Computed values

We ran revPBE+D3 on the (10-10) surface of 6H-ZnS in P63mc (10.8 Å film) and found that its calculated smallest valence-to-conduction band gap at the same k-point is 1.053 eV. Experimentally, bulk ZnS (6H, P63mc) has a band gap of 3.84 eV.
We ran DFT-r2SCAN on the (11-20) surface of ScY2AlO6 in P-6m2 (7.1 Å film) and found that its calculated smallest valence-to-conduction band gap at the same k-point is 3.709 eV.
When MoHfN$_2$O$_2$(110) surface in C2/m (film thickness 7.5 Å) is calculated with HSE06@PBE (remark: doubtful: the cells may differ in a second way, such as a distortion that only some of them made, so their differences needn't come from the stated change), the calculated smallest valence-to-conduction band gap at the same k-point is 3.221 eV.
We ran DFT-HSE06 on AlGaScN$_3$ in Imm2 and found that its calculated smallest valence-to-conduction band gap at the same k-point is 3.334 eV.
When the (110) surface of rock-salt BaSe in Fm-3m (9.4 Å film) is calculated with HSE06@PBE, the calculated smallest valence-to-conduction band gap at the same k-point is 2.888 eV. Experimentally, bulk BaSe (NaCl structure, Fm-3m) has a smallest direct gap of 3.66 eV (2 K, at X).
We ran rSCAN on a (001) film of AlN (about 8 Å thick, with Sc for the outermost Al) and found that its calculated smallest valence-to-conduction band gap at the same k-point is 0.774 eV.
When fluorite calcium fluoride is calculated with HSE06@PBE, the calculated smallest valence-to-conduction band gap at the same k-point is 10.15 eV. In the lab, it shows a smallest direct gap of 11.7 eV (fluorite, single crystal, Γ15-Γ1 interband transition, above exciton peak, reflection spectra).
When Sn$_3$MgO$_4$ in Cm is calculated with r2SCAN+D3(BJ)-ATM, the calculated smallest valence-to-conduction band gap at the same k-point is 1.640 eV.
We ran DFT-PBEsol on BiNbLi$_2$O$_6$(11$\bar{2}$0) surface in R$\bar{3}$ (film thickness 5.2 Å) and found that its calculated smallest valence-to-conduction band gap at the same k-point is 1.228 eV.
When ordered AlTe$_{0.5}$Se$_{0.5}$ in R3m is calculated with PBE+D3(BJ), the calculated smallest valence-to-conduction band gap at the same k-point is 1.340 eV.
We ran DFT-HSE06 on PbSnSTe in Cm and found that its calculated smallest valence-to-conduction band gap at the same k-point is 0.707 eV.
We ran PBE0@PBE on ordered Si$_{0.5}$Ge$_{0.5}$(0001) surface in R$\bar{3}$m (film thickness: 19.4 Å, termination: H) and found that its calculated smallest valence-to-conduction band gap at the same k-point is 2.184 eV.
When yttrium scandate in P3m1 is calculated with HSEsol, the calculated smallest valence-to-conduction band gap at the same k-point is 5.552 eV.
We ran DFT-PBE on the (100) surface of KLi2PS4 in I-42m (9.8 Å film) and found that its calculated smallest valence-to-conduction band gap at the same k-point is 2.581 eV.
We ran DFT-HSE06 on Sc2TaNbO8 in Cmmm and found that its calculated smallest valence-to-conduction band gap at the same k-point is 3.777 eV.
We ran DFT-HSE06 on ordered Cd$_{0.5}$Zn$_{0.5}$O(11$\bar{2}$0) surface in R3m (film thickness 3.4 Å) and found that its calculated smallest valence-to-conduction band gap at the same k-point is 3.126 eV.